Computed values

formula  space group  system  method  cubic force at classical thermal amplitudes (% of harmonic)  100 × τ_4ph⁻¹/τ_total⁻¹ for heat-carrying modes  off-diagonal contribution to lattice thermal conductivity in percent
platinum aluminum oxide (PtAlO₄)  I4₁md, tetragonal  600 K  r2SCAN meta-GGA  16  4  3
yttrium platinum oxide (Y₆PtO₁₂)  R-3, rhombohedral  600 K  r2SCAN meta-GGA  23  13  29
Ba-Sc-Bi compound Ba₃Sc₂Bi₄  C2/m, monoclinic  300 K  r2SCAN+rVV10  22  11  5
wurtzite AlAs  P63mc  at 600 K  r2SCAN meta-GGA  23  31  0.00
gallium iridium sulfide (GaIrS₃)  P2₁/m, monoclinic  600 K  r2SCAN+rVV10  21  12  2
gallium niobium oxide (GaNbO₄)  C2/m, monoclinic  600 K  r2SCAN meta-GGA  18  10  17
cadmium zinc tin arsenide (CdZnSn₂As₄)  I-4, tetragonal  300 K  r2SCAN+rVV10  18  15  1
platinum chromium oxide (PtCr₂O₈)  C2/m, monoclinic  300 K  r2SCAN+rVV10  14  32  6